Computed values

Crystal, Space group, System, Theory, Remark, Result, experiment
Ba2Sn3O8, C2/m, -, DD-r2SCANH with spin-orbit coupling, -, calculated energy gap 5.20 eV, -
C15 SrIr2, -, -, DFT (r2SCAN), -, maximum magnetic moment on an individual atom 0.26 Bohr magnetons; magnetic polarization J 0.10 T; abs(P(EF)) 2 %; min(E_non-FM) − EFM 7 meV per magnetic atom, -
bismuth antimonate, Pnna, -, "the study of doping limits (r2SCAN, against HSE06's band edges)", -, n-type dopability limit below the conduction-band minimum (CBM) 0.05 eV, -
LiSrBiMoO6, P21, -, hybrid DFT (HSE06), -, calculated energy gap 3.41 eV, -
Ti4Mn4Si7, I4/mmm, -, DFT (r2SCAN), -, net magnetization 0.00 μ_B/atom, -
MnV2Se3, P63/mmc, -, hybrid DFT (HSE06), -, calculated energy gap 2.64 eV, -
ZrTa11Ge24, C222, -, DFT (r2SCAN), -, formation energy from the elements -0.23 eV per atom, -
Ba2HfZrO6, Fm-3m, -, DFT (r2SCAN), -, calculated energy gap 3.91 eV, -
Ni3GaAlSi4, Imm2, "(101)-oriented surface, spin polarisation off", DFT (r2SCAN), -, surface energy γ 1.44 J m⁻², -
Ca4CdO5, R-3m, Na atom occupying a Ca lattice site, "the study of a defect (r2SCAN, against HSE06's band edges, with one trapped carrier's self-interaction removed)", -, "defect formation energy E_f (EF at midgap, most favorable chemical potentials) -0.45 eV", -
NaSr4YAlCm(BO3)6, P1, -, DFT (r2SCAN), -, bulk modulus B0 90 GPa, -
BaMg3GeBiF, P-3m1, (0001)-oriented surface, r2SCAN+rVV10, -, surface energy γ 0.50 J m⁻², -
eskolaite (chromium(III) oxide), -, -, hybrid DFT (HSE06), -, formation energy from the elements -2.35 eV per atom, "formation enthalpy = -1128.4 kJ/mol, or -2.339 eV/atom (hexagonal, 298 K)"
TaW2, I4/mmm, -, DFT-PBEsol, -, mean atomic volume 16.2 Å3/atom, -
NbO2(NO3), P-1, -, rev-vdW-DF2, -, mean atomic volume 12.8 Å3/atom, -
In2Mo5O10, P-1, -, DFT (r2SCAN), -, bulk modulus B0 67 GPa, -
Zn4Ga7O4N7HF, Pm, -, HSE06+D3, -, calculated energy gap 2.30 eV, -
Fe5AlSb2, I4/mmm, -, DFT (r2SCAN), the magnetic order is undecided, net magnetization 1.48 μ_B/atom, -
La4AsP3, Pm-3m, -, r2SCAN+rVV10, -, mean atomic volume 28.1 Å3/atom, -
YNiIn2, Cmcm, -, DFT (r2SCAN), -, bulk modulus B0 88 GPa, -
Cs2Ba4CuZn4Ge4Si25, I-4, -, "r2SCAN, harmonic", -, "frequency of the lowest-lying optic mode at the Brillouin-zone centre (r²SCAN, imaginary taken as negative) 44 1/cm; largest vibrational wavenumber at the Brillouin-zone centre (r2SCAN, LO shift omitted) 426 1/cm; DFT (r2SCAN) frequency of the lowest-lying period-doubling lattice mode (imaginary taken as negative) 42 1/cm; max. imag. phonon freq. (r2SCAN, listed as negative, 0 if none) 0 1/cm; highest frequency in the r²SCAN phonon dispersion 427 1/cm; average phonon frequency ⟨ω⟩ calculated with r2SCAN 229 1/cm", -
TaFe4Al2, R-3m, (11-20) surface, DFT (r2SCAN), -, surface energy γ 2.36 J m⁻², -
Ba7Sr9(O2)16, P1, -, DFT (r2SCAN), -, volumetric mass density 5.03 g/cm3; cohesive energy of the solid 4.60 eV per atom, -
RhTi2Te4, C2/m, (101)-oriented surface, DFT (r2SCAN), -, work function φ 4.56 eV, -